{"formula": "adsorbed HBr on clean IrO₂(110)", "case": "coverage 0.83 per nm², reacted: split into Br (on Ir) and H (on O), 1 Br-H bond opened", "xc": "vdW-DF2", "remark": "the thin slab distorts", "shortest bond from adsorbate Br to surface Ir [Å]": 2.51}